[r²SCAN+rVV10] Pt(111) on PbF2(111) (fluorite structure): equilibrium interfacial distance d0 = 2.16 Å
[r²SCAN+rVV10] In(101) bonded to HfC(110): equilibrium interfacial distance d0 = 2.10 Å
[r²SCAN+rVV10] Os(0001) on BeO(11−20) (wurtzite structure): equilibrium interfacial distance d0 = 2.21 Å
[r²SCAN+rVV10] W(110) on SiO2(001) (α-cristobalite structure): equilibrium interfacial distance d0 = 1.58 Å
[r²SCAN+rVV10] Cu(001) bonded to Y₂SiO₅(1̄11): equilibrium interfacial distance d0 = 1.99 Å
[r²SCAN+rVV10] Rh(111) bonded to SrMoO₄(001): equilibrium interfacial distance d0 = 2.02 Å
[r²SCAN+rVV10] W(110) bonded to ThO₂(110): equilibrium interfacial distance d0 = 2.19 Å
[r²SCAN+rVV10] Rh(111) on Al2O3(0001) (corundum structure): equilibrium interfacial distance d0 = 2.17 Å
[r²SCAN+rVV10] Ga(010) bonded to BaO-ended BaTiO₃(001): equilibrium interfacial distance d0 = 3.05 Å
[r²SCAN+rVV10] Sn(100) bonded to SnO(001): equilibrium interfacial distance d0 = 3.26 Å
[r²SCAN+rVV10] Cu(001) bonded to CaTiO₃(001): equilibrium interfacial distance d0 = 1.78 Å
[r²SCAN+rVV10] Rh(111) on NaTaO3(001) (orthorhombic perovskite structure): equilibrium interfacial distance d0 = 1.65 Å